At the HSE03 level, a two-dimensional structure of ordered In0.5Ga0.5Se (+1.6% uniaxial strain along a shortest lattice vector) shows a calculated band gap of 1.9 eV.
According to r2SCAN, AlGaBN3 [P3m1] (at 12 GPa) has a volume of 9 Å³ per atom.
At the r2SCAN level, SiO2 [I4/mmm] (at 9 GPa) (remark: doubtful) shows a hole mass (harmonic mean over directions) of 1.779 m_e.
At the PBEsol level, SiCN2H5BrCl2 [Pmm2] shows a calculated smallest direct gap of 1.162 eV.
According to rev-vdW-DF2, ordered Sn0.125Ge0.875S0.25Se0.75 [Pm] has an energy of formation of -0.3 eV per atom.
At the PBEsol level, MnPdTe2 [P-3m1] (-1.5% uniaxial strain along [0001]) shows a volume of 21 Å³ per atom.
At the PBEsol level, RuLiN [P6_3mc] (+2.4% biaxial strain in the (0001) plane) shows a strain normal to the (0001) plane of -2.359 %.
According to LDA, Pt3PdTe4 [Cm] (+2% biaxial strain in the (010) plane) has a density of states within about 0.2 eV of the Fermi level of 0.521 states/eV per atom, an energy relative to the unstrained cell of 4.939 meV/atom and a mean in-plane stress, positive in tension of 1.702 GPa.
At the PBE level, Al2S3 (aluminum sulfide) [R-3c] shows a lattice constant a of 6.073 Å, a lattice constant c of 16.45 Å, a density of 2.846 g/cm³, a mean distance to the nearest neighbour of 2.391 Å, a shortest distance from Al to its first shell of neighbours of 2.391 Å and a longest distance from Al to its first shell of neighbours of 2.467 Å. When it is measured, the density is 2.36 g/cm³ (γ).
At the PBEsol level, a two-dimensional structure of Sb2S3 (antimony trisulfide) (+0.5% biaxial strain in its plane) shows an energy relative to the unstrained cell of 0.387 meV/atom and a mean in-plane stress, positive in tension of 0.509 N/m.
According to GW (G0W0@PBE), 2H delafossite copper indium oxide (-3.6% biaxial strain in the (0001) plane) has a calculated band gap of 1.5 eV.
According to AM05, cubic strontium stannate [Pm-3m] has a calculated band gap of 1.3 eV. When SrSnO3 (Pnma) is measured, the band gap is 4.0 eV (approximate value).
At the TPSS level, VTaC2 [R-3m] (+1.5% uniaxial strain along [0001]) shows a volume of 10 Å³ per atom.
According to MACE-MPA-0+D3(BJ) (machine-learned potential), InTlP2 [R3m] has a volume of 26 Å³ per atom.
According to PET-MAD-S 1.6 (machine-learned potential), W2CsS6 [Fd-3m] has a volume of 27 Å³ per atom.
According to HSE06, ordered InP0.875As0.125 [Cm] has a calculated smallest direct gap of 1.260 eV.